Simulation summary

Formula	Space group	Case	Theory	Remark	(V_alloy − V_host) per Se atom [Å³]
Si	Fd-3m	ordered alloy with Se on 1 of 16 Si sites, neutral Si15Se cell of symmetry R3m	r²SCAN	a metastable form, as the cell has a lower one with no load; good to about 1 Å³	3.3